Calculated properties

When an O atom (neighbours Ga at 1.80 Å (which has 4 O), In at 2.13 Å (5 O), In at 2.20 Å (5 O); 2.74 Å from the defect) at an O vacancy (charge 0; the missing O was bonded to 2 In and 2 Ga; nearest metals Ga at 1.8 Å, In at 1.9 Å, Ga at 2.4 Å, In at 2.6 Å and Ga at 3.4 Å) in amorphous InGaZnO4 of low density (5.53 g/cm³) (1 eV broadening, energy scale calibrated to ZnO's measured peak) is calculated with r2SCAN with a full core hole (remark: not checked against measurements; a learned potential made the glass), the cross section at the 1st of 3 maxima in the O K-edge NEXAFS spectrum is 1.19 Mb, the X-ray absorption cross-section σ at the 2nd of 3 O K-edge peaks is 0.99 Mb and the σ_peak (O K-edge XAS, peak 3 of 3) is 0.40 Mb.